Calculated properties

wurtzite CdTe (11-20) surface (P6_3mc), 4.7 Å thick film by PET-OMAD-S (machine-learned potential) => surface energy γ 0.22 J/m^2
B31 NiSi (100) surface, 10.3 Å thick film by DFT-PBE => work function Φ 4.84 eV [experimental value: NiSi (Pnma): work function 4.7 eV]